First-principles data

[r²SCAN + T-matrix and Boltzmann transport] wurtzite ZnO (P63mc), In on Zn's site, charge +1, no free-carrier scattering, averaged over directions (remark: this method missed its lab check on dopants that give free carriers; the defect's scattering is probably a little low): phonon thermal conductivity at room temperature and a defect density of 1 × 10¹⁷ cm⁻³ = 48.1 W/m·K, κ_lat(300 K) at a defect concentration of 1×10¹⁸ cm⁻³ = 47.9 W/m·K, kL (300 K, defect conc. 1e19 cm⁻³) = 46.0 W/m·K, lattice thermal conductivity at room temperature for a defect concentration of 1 × 10²⁰ cm⁻³ = 36.5 W/m·K, phonon thermal conductivity at room temperature and a defect density of 1 × 10²¹ cm⁻³ = 18.4 W/m·K